DFT results

Compound  Method  Result
substitutional As at the Ge site with 1 Ti and 3 Si neighbours (site 3) in the amorphous layer of the a-Ti$_{0.50}$(Si,Ge)0.50/Si$_{0.5}$Ge$_{0.5}$ contact (sample 7)  HSE06+SOC  segregation energy from the bulk -1.21 eV; shift of the electron barrier -0.126 eV
ruthenium (10$\bar{1}$3) grain boundary co-doped with nitrogen (interstitial site 1) and oxygen (tight substitutional site)  r²SCAN  excess volume 0.940 Å; specific resistance 0.686 fΩ m²